Simulation summary

At the r2SCAN level, P solute at the Σ5(310)[001] STGB in fcc Rh (substitutional at the most compressed Rh site, one solute per 0.91 nm²) (remark: this method missed its lab check) shows a segregation energy from a substitutional site in bulk Rh (negative if bound) of -0.20 eV.